Simulation summary

Crystal, Symmetry, System, Functional, Result
Ni2PtRuSi4, Pm, -, DFT-r2SCAN, heat of formation -0.57 eV per atom
AlGa2O6Sc, R3, fixed ScIn2AlO6 cell, HSE03, computed direct band gap 4.136 eV